DFT results

BaCo2SnN2 (barium cobalt tin nitride) in #47; r²SCAN; largest atomic moment 1.20 μB; magnetisation 0.00 T; size of the spin polarisation at Fermi level 0.00 %; lead of parallel spins over the best other order -71 meV per magnetic atom